Computed values

When Ca2CuF8 [C2/m] is calculated with SevenNet-l3i5 (machine-learned potential) (remark: without LO-TO splitting), the top optical phonon is 570 cm⁻¹. When SrSbAsO$_{6}$ [P312] is calculated with DFT (PBEsol), the computed band gap is 3.08 eV. We ran DFT (PBEsol) on CaAgAuGeS$_{4}$ [C2] and found that its lattice constant a is 9.558 Å, its lattice constant b is 7.042 Å, its lattice constant c is 6.591 Å, its density is 5.153 g/cm³, its mean distance to the nearest neighbour is 2.352 Å and its β of the conventional cell is 127.5 °. When CdMg$_{5}$Te$_{6}$ [P3m1] is calculated with PET-OMat-S (machine-learned potential), the elastic constant C44 is 7.70 GPa, the Poisson's ratio (Hill average) is 0.366, the longitudinal speed of sound in a polycrystal is 3.329 km/s, the transverse speed of sound in a polycrystal is 1.531 km/s and the elastic Debye temperature is 157.2 K.